First-principles data

compound; system; method; remark; adsorption energy before reaction (negative if bound) [eV]; reaction energy (from the separated reactants to the product) [eV]; reaction energy (from the separated reactants to the product, at the best site found) [eV]
hydroxylated α-cristobalite SiO2(101) (4.9 OH/nm², single silanols); "etch step (*CH2)(*O)2SiF + CH3F(g) → (*CH2)(*O)SiF2 + *OCH3 (CH3F breaking the Si-O back bond; CH2 in place of one of the site's O neighbours), A_cell = 1.63 nm²"; HSE06-D3(BJ)//r2SCAN+rVV10; not checked against measurements; -0.40; 0.95; 0.40